First-principles data

Formula  Space group  System  Functional  Remark  Result
zinc blende ZnS  F-43m  defect pair of Al replacing Zn and a Zn vacancy defect, charge -1, Cs symmetry, local vibrational mode: the 4th highest of 5 found about its light atoms, mostly of atoms other than the defect's Al, in a phonon gap  r²SCAN  the defect has a further local mode, which wasn't calculated  normalized kinetic energy distribution (KED) weight in the mode for a neighboring S atom 2.21 Å away from the defect's Al 0.35; fractional contribution of a nearby zinc atom to the kinetic energy of the mode (greater of 2 such contributions) 0.12; fraction of the mode's kinetic energy on a nearby Zn atom (smaller contribution of 2 such atoms) 0.12; fraction of the mode's kinetic energy on an S atom 2.29 Å from the defect's Al (larger fraction of 2 such atoms) 0.10; fractional contribution to the mode's kinetic energy from the smaller contributor of 2 sulfur atoms 2.29 Å from the defect's aluminum 0.10; fraction of the mode's kinetic energy localized on the defect's Al atom 0.04
non-crystalline Ga-Zn oxide of metal composition Ga:Zn = 2:1  -  O atom (bonded to 2 Ga and 1 Zn; to 3 Ga and 1 Zn without the defect; 2.20 Å from the defect) at an O vacancy (charge 0; the missing O was bonded to 3 Ga; nearest metals Ga at 1.3 Å, Ga at 1.8 Å, Ga at 2.9 Å, Zn at 3.4 Å and Ga at 3.5 Å)  LAK on r2SCAN geometries  such values missed their lab check; a learned potential made the glass; includes a lasting rearrangement of the glass  NQCC C_Q for ¹⁷O 4.97 MHz
non-crystalline In-Ga oxide of metal composition In:Ga = 1:2  -  O atom (bonded to 1 In and 2 Ga at 1.84 to 2.15 Å) (the higher in coupling of 2 such), no defects, quench #7  r²SCAN  such values missed their lab check; a learned potential made the glass  NQCC C_Q for ¹⁷O 6.00 MHz; quadrupole asymmetry parameter η 0.54
AuAl₂  Fm-3m  B interstitial defect, most stable site, B taken from α-rhombohedral B  r2SCAN+rVV10 on rescaled r2SCAN geometries  not checked against measurements; the lowest interstitial has a host atom off its site, which may take a high barrier to reach  energy of solution ΔE_sol (ZPE not included) 2.70 eV
H/Ru(10-15) (EtCp precoverage 1.8 nm⁻²)  -  1.69 nm² surface supercell  rev-vdW-DF2  this method missed its lab check on clean surfaces  ΔE_form, H₂(g) reference -0.70 eV
Ni atom inserted into amorphous As₂Se₃  -  in charge state +1, mean value across supercells  r²SCAN  this method missed its lab check; a learned potential made the glass; the guest binds to a flaw of the glass in some cells; a lower path may be missing  barrier for 10 Å migration out of its deepest site 0.98 eV
extra Ag atom in hydrogenated amorphous silicon carbide (SiC:H) with 42% H  -  lowest-energy site per supercell, averaged over supercells  HSE06 on r2SCAN geometries  not checked against measurements; the glass is a bond-switching model  (0/+1) CTL above the VBM 1.68 eV; (-1/0) CTL above the VBM 1.86 eV
(001)-oriented polar orthorhombic HfO₂ (space group Pca2_1) between short-circuited (110)-oriented molybdenum electrodes  -  8 cation planes thick, bcc Mo strained to fit the film, abrupt single-domain model, polarization counted from cubic fluorite, with 1/2 O removed for each outermost cation at its top interface, polarized toward the top interface, at the interface that the polarization points away from  r2SCAN+rVV10  not checked against measurements  interfacial separation (outermost film cations to first electrode plane) 2.76 Å; rumpling of the electrode's first atomic plane 0.30 Å; QTAIM charge per unit area on the closer half of the electrode 2.91 e/nm²; average net charge on the film's outermost oxygen atoms from Bader analysis -1.25 e; max. height of film O above the film's terminating cation layer 1.46 Å